| formula | space group | functional | result |
|---|---|---|---|
| HgZn2S3 | Cmc21 | r2SCAN with spin-orbit coupling | r2SCAN spin splitting at the valence band maximum 1 meV; valence-band-edge Rashba constant calculated with r²SCAN 0.07 eV Å; single-axis spin fraction at the valence band edge in r²SCAN 54 %; overall weight of one spin axis in the VB-edge spin texture with the r2SCAN meta-GGA 53 %; CB-edge spin splitting Δc from r2SCAN 0.000 meV |
| Al2TeSe4 | I4/m | r2SCAN with spin-orbit coupling | r2SCAN spin splitting at the valence band maximum 0.000 meV; valence-band-edge Rashba constant calculated with r²SCAN 0.00 eV Å; CB-edge spin splitting Δc from r2SCAN 0.000 meV; Rashba parameter at the conduction band minimum (r2SCAN) 0.00 eV Å; valence-band-edge valley splitting calculated with r²SCAN 0.000 meV |
| hexagonal AcMgGeH | P-6m2 | r2SCAN with spin-orbit coupling | r2SCAN spin splitting at the valence band maximum 0.000 meV; valence-band-edge Rashba constant calculated with r²SCAN 0.00 eV Å; CB-edge spin splitting Δc from r2SCAN 0.000 meV; Rashba parameter at the conduction band minimum (r2SCAN) 0.00 eV Å; valence-band-edge valley splitting calculated with r²SCAN 0.000 meV |
| MgWN2 | P63/mmc | r2SCAN with spin-orbit coupling | r2SCAN spin splitting at the valence band maximum 0.000 meV; valence-band-edge Rashba constant calculated with r²SCAN 0.00 eV Å; CB-edge spin splitting Δc from r2SCAN 0.000 meV; Rashba parameter at the conduction band minimum (r2SCAN) 0.00 eV Å; valence-band-edge valley splitting calculated with r²SCAN 0.000 meV |